Calculated properties

Calculations on Au3GeTe4 (space group I-42m, #121) with r²SCAN+rVV10 yield a shear modulus of 14 GPa and a Young's modulus of 40 GPa.
Calculations on Cs4MgIn2As4 (space group Pccm, #49) with r²SCAN yield a shear modulus of 7 GPa and a Young's modulus of 19 GPa.
Calculations on CaPbMgI6 (space group P312, #149) with r²SCAN+rVV10 yield a shear modulus of 8 GPa and a Young's modulus of 20 GPa.
With r²SCAN+rVV10, we obtain for Na2Ge2Se5 (space group Cmcm, #63) a shear modulus of 8 GPa and a Young's modulus of 21 GPa.
Calculations on LiY4AlSi2 (space group I4/mcm) with r²SCAN yield a shear modulus of 37 GPa and a Young's modulus of 93 GPa.
Calculations on Tl3In2AlSe6 (space group I4/mcm, #140) with r²SCAN+rVV10 yield a shear modulus of 17 GPa and a Young's modulus of 43 GPa.
Calculations on Pt3In5 (space group I4/m, #87) with r²SCAN yield a shear modulus of 35 GPa and a Young's modulus of 97 GPa.
Calculations on Re2Pt4N (space group P6_3/mmc, #194) with r²SCAN yield a shear modulus of 99 GPa and a Young's modulus of 269 GPa.